Compound & Case & Method & Remark & Decadic logarithm of the forward rate coefficient in s⁻¹ at 200 °C & Decadic logarithm of the forward rate coefficient in s⁻¹ at 300 °C & Decadic logarithm of the forward rate coefficient in s⁻¹ at 400 °C & log10 of the site-normalized backward rate constant in s⁻¹ at unit coverages, 300 °C \\
\hline
reaction Ru(dmpd)* → Ru(CH3C(CH2)CHC(CH2)CH2)* + H* on Ru(10-15) & dmpd: 2,4-dimethylpentadienyl & harmonic transition-state theory on r²SCAN+rVV10//rev-vdW-DF2 & the same calculation in rev-vdW-DF2 missed its lab check on barriers & 7.9 & 8.8 & 9.3 & 5.4 \\